PBEsol ΔSCF on r2SCAN+rVV10 geometries gives a Cl atom (in Cl3MoO; bonded to Mo, and to 2 Rh of the surface) of the adsorbed product of the step MoOCl4 → MoOCl3* + Cl* on pristine Rh(111) (coverage 1.01 per nm²) (remark: its lab check passed, but had no case like this; the product may have lower forms) a Cl 2p3/2 BE (vs. EF, one-point calibration to experiment) of 198.68 eV.
optB86b-vdW on r2SCAN geometries predicts that vacancy-mediated iridium diffusion in MoC in P6̄m2, no. 187 (on C's site, paired with a vacancy of C) (remark: the same calculation in r2SCAN missed its lab check; may not be converged with the cell's size; an upper bound) has a Q at fixed vacancy concentration of 1.91 eV.
DD-RSH-CAM gives B on Sb's site in Al8SbAs7 in F-43m (an ordered alloy) a minimum B–Al interatomic distance in charge state 0 of 2.12 Å, an off-centre displacement of the B atom at charge 0 of 0.13 Å, a minimum B–Al interatomic distance in charge state -1 of 2.10 Å, an off-centre displacement of the B atom at charge -1 of 0.08 Å, a minimum B–Al interatomic distance in charge state -2 of 2.07 Å and an off-centre displacement of the B atom at charge -2 of 0.02 Å.
DFT-r2SCAN gives an O atom (bonded to 3 Ga at 1.87 to 1.89 Å) in non-crystalline Ga-Zn oxide of metal composition Ga:Zn = 5:1 (defect-free, quenched sample 5) (remark: such values missed their lab check; a learned potential made the glass) a ¹⁷O quadrupole coupling C_Q (eQV_zz/h) of 5.85 MHz and a quadrupolar asymmetry parameter ηQ of 0.20.
transition-state theory on ωB97M-V//r2SCAN+rVV10 gives the reaction CH4(g) + H* → CH3* + H2(g) (exchange with a surface group; the two bonds swap partners) at a surface Si atom on 2×1 reconstructed (001) surface of 3C-SiC covered with H (1.52 nm² cell) (remark: not checked against measurements) a base-10 logarithm of the per-site rate (s⁻¹, per free site) of barrier crossing from the gas at 1 Torr and 1100 °C of -9.0, a base-10 logarithm of the per-site rate (s⁻¹, per free site) of barrier crossing from the gas at 1 Torr and 1350 °C of -7.0 and a base-10 logarithm of the per-site rate (s⁻¹, per free site) of barrier crossing from the gas at 1 Torr and 1600 °C of -5.5.
DFT-HSE06 predicts that a gallium–hafnium defect pair (Ga(Al)–Hf(Al)) in wurtzite AlN (charge 0, spin 1/2, about C1 symmetry, nucleus: Al with 4 N at 1.90 to 1.92 Å, 2.97 Å from the atom with the most spin) has a ²⁷Al nuclear quadrupole coupling constant (NQCC) of -1.79 MHz, an electric field gradient asymmetry parameter of 0.71, a spin density integrated over the atom's Voronoi cell of 0.126 electrons, a net s-electron spin within the atom's projector augmented-wave sphere of 0.001 electrons, a PAW-sphere p spin population of the atom of 0.015 electrons and a d-orbital spin population in the atom's PAW sphere of 0.014 electrons.
B3LYP-D4/C-PCM gives the transition state in the aqueous cleavage of the Si-Si bond of SiH3-SiH3 (a cluster model of silicon) by water (1 further explicit water, in pure water, direct path with no adduct; at this point: Si-O forms, Si-Si breaks and H transfer) a silicon–silicon separation along the bond to the leaving group of 3.004 Å, an imaginary-mode frequency νi (magnitude) of 195 cm^-1, an incipient Si–O bond length of 1.754 Å and a forming bond–leaving group bond angle of 79 deg.
r2SCAN+rVV10 gives the band of the O-H stretch of hydrogen-bonded OH bonded to two Hf (one mode per cell) at the reacting site before the step O-H* + HfCl4 → O-HfCl3* + HCl on amorphous HfO₂ surface model (OH coverage = 6.7 nm⁻²) (1.2 nm² cell) (remark: one small patch, and a learned potential made the glass) a d_avg of the bonds involved in the stretching mode of 0.978 Å, an axial component of the bond's Cartesian interatomic force constant of 43.0 eV/Å² and a hydrogen-bonded H···O separation of 2.18 Å.